1. zinc-blende GaAs [F-43m], W on Ga's site, charge 0, spin 1/2, about D2d symmetry, nucleus: As with 4 Ga at 2.45 to 2.46 Å, 4.7 Å from the atom with the most spin, mean of 4 alike: r2SCAN on HSE06 geometries (remark: the ground state is unsure; the isotropic part lacks core polarization; in a test radical the isotropic part was over 25% off the all-electron value) isotropic part of the ⁷⁵As hyperfine interaction 5.21 MHz, axial component T of the As-75 hyperfine tensor (A∥ = a_iso + 2T) 0.61 MHz